PBE predicts that neutral Va_As in InAl2P2As in P3m1 (24-atom supercell) (remark: doubtful: the moment doesn't fit the electron count, so bands are partly filled on this k-mesh) has a net spin magnetic moment per cell of 0.778 μB and a largest single-site spin moment (m_max) of 0.188 μB.
RPBE gives neutral Va_C in SiC in I-4m2 (+1% biaxial strain in the (001) plane, 32-atom supercell) a net spin magnetic moment per cell of 1.938 μB and a largest single-site spin moment (m_max) of 0.123 μB.
PBE gives a neutral P vacancy (site 1 of 2) in LaYP2O8 in I-4m2 (36-atom cell) a net spin magnetic moment per cell of 1 μB and a largest single-site spin moment (m_max) of 0.378 μB.
PBE predicts that Pb_In in CuPt-ordered InAlP2 (1 in every 7 substituted) has a net spin magnetic moment per cell of 0.926 μB and a largest single-site spin moment (m_max) of 0.098 μB.
LDA predicts that Mn_Cd in wurtzite CdS in P63mc (5.56% Mn doping) has a net spin magnetic moment per cell of 5.001 μB and a largest single-site spin moment (m_max) of 4.065 μB.
PBEsol predicts that a neutral Sn vacancy in SnSi2O6 in C2 (36-atom cell) has a net spin magnetic moment per cell of 4 μB and a largest single-site spin moment (m_max) of 0.667 μB.
WC predicts that Si substituting for N (next to 3 Al and 1 Sc) in ScAlN2 in R3m (1 in 14) has a net spin magnetic moment per cell of 1 μB and a largest single-site spin moment (m_max) of 0.573 μB.
PBE+D3 gives neutral Va_Sb in InSb-I (32-atom supercell) (remark: doubtful) a net spin magnetic moment per cell of 0.173 μB and a largest single-site spin moment (m_max) of 0.029 μB.
PBE predicts that neutral Va_P in Al2SbP in P-4m2 (32-atom supercell) (remark: doubtful) has a net spin magnetic moment per cell of 0.215 μB and a largest single-site spin moment (m_max) of 0.008 μB.
PBE predicts that neutral Va_Al (6-fold site) in θ-Al2O3 in C2/m (30-atom supercell) has a net spin magnetic moment per cell of 3 μB and a largest single-site spin moment (m_max) of 0.312 μB.
PBE gives neutral Va_Li (5-fold site) in Li4AlTaO6 in Amm2 (36-atom supercell) a net spin magnetic moment per cell of 1 μB and a largest single-site spin moment (m_max) of 0.230 μB.
r2SCAN predicts that F_O in beta-cristobalite SiO2 in I-42d (1 in every 16 substituted) has a net spin magnetic moment per cell of 1 μB and a largest single-site spin moment (m_max) of 0.160 μB.
LDA gives Bi substituting for Se (site 2 of 2) in WSSe in P-6m2 (1 in 16) (remark: doubtful: the moment doesn't fit the electron count, so bands are partly filled on this k-mesh) a net spin magnetic moment per cell of 0.658 μB and a largest single-site spin moment (m_max) of 0.068 μB.
LDA predicts that O_N (next to 2 Ge and 1 Si) in Ge5SiN8 in I-4 (6.25% O doping) (remark: doubtful: the cell isn't fully relaxed) has a net spin magnetic moment per cell of 0.925 μB and a largest single-site spin moment (m_max) of 0.279 μB.
LDA predicts that a neutral Ge vacancy (site 7 of 8) in Ge2Si in P3m1 (48-atom cell) (remark: doubtful) has a net spin magnetic moment per cell of 0.002 μB.
PBE+rVV10L gives neutral Va_Sb in Ga4As3Sb in R3m (32-atom supercell) (remark: doubtful) a net spin magnetic moment per cell of 0.476 μB and a largest single-site spin moment (m_max) of 0.061 μB.